First-principles data

* a-InGaZnO₄ cooled at a rate of 3 × 10¹² K/s, O atom (of a hydroxyl; neighbours Ga at 1.84 Å (which has 4 O), Zn at 2.02 Å (5 O); H at 0.983 Å; 0.98 Å from the defect) at interstitial H (charge +1; as a hydroxyl; nearest metals Ga at 2.4 Å, Zn at 2.5 Å, In at 2.9 Å, Zn at 3.0 Å and Ga at 3.3 Å), 1 eV broadening, energy scale calibrated to ZnO's measured peak: r²SCAN with half a core hole (remark: such values missed their lab check; a learned potential made the glass) oxygen K-edge XAS onset (0.25 Mb cross-section threshold) 534.24 eV, centroid energy of the O K-edge absorption spectrum between 528 and 548 eV 540.43 eV, energy of the 1st of 4 peaks in the oxygen K-edge X-ray absorption spectrum 537.1 eV, energy of the 2nd of 4 peaks in the O K-edge XANES 538.9 eV, energy of the 3rd of 4 peaks in the O K-edge XAS spectrum 540.4 eV, oxygen K-edge absorption peak energy (4th of 4 peaks) 544.6 eV
* amorphous In-Ga-Zn oxide (In:Ga:Zn = 2:1:3), O atom (neighbours Zn at 1.90 Å (which has 4 O), Zn at 1.92 Å (4 O), Zn at 1.99 Å (4 O), In at 2.19 Å (5 O)), defect-free, quenched sample 7, 1 eV broadening, energy scale calibrated to ZnO's measured peak: r²SCAN with a full core hole (remark: such values missed their lab check; a learned potential made the glass) oxygen K-edge XAS onset (0.25 Mb cross-section threshold) 532.46 eV, centroid energy of the O K-edge absorption spectrum between 528 and 548 eV 538.77 eV, position of the only O K-edge absorption peak 534.9 eV